DFT results

Q: What does r2SCAN meta-GGA give for In$_{2}$Ga$_{3}$Bi (C2/m)?
A: The formation energy from the elements is 0.1 eV atom⁻¹.

Task: estimate the r2SCAN meta-GGA result for La$_{11}$Pd$_{4}$Ag$_{9}$ (Cmmm).
Answer: formation energy from the elements -0.5 eV atom⁻¹

Task: estimate the r²SCAN+U+rVV10 result for PbFeCl$_{5}$ (C2/c).
Answer: formation energy from the elements -1.1 eV atom⁻¹

Task: estimate the r²SCAN+rVV10 result for Cs$_{2}$KCu$_{2}$Br$_{7}$ (I4/mmm).
Answer: formation energy from the elements -1.2 eV atom⁻¹

Task: estimate the r²SCAN+rVV10 result for Tl$_{3}$Ce$_{3}$GeSe$_{8}$ (R$\bar{3}$m).
Answer: formation energy from the elements -1.2 eV atom⁻¹

Q: What does r²SCAN+rVV10 give for Ba4SbP (P4/mmm)?
A: The formation energy from the elements is -1.1 eV atom⁻¹.

Task: estimate the r²SCAN+rVV10 result for Ba2MgS2Br2 (I4/mmm).
Answer: formation energy from the elements -2.3 eV atom⁻¹

Task: estimate the r2SCAN meta-GGA result for Y$_{3}$RhPt$_{2}$Al$_{2}$Sn (Amm2).
Answer: formation energy from the elements -1.1 eV atom⁻¹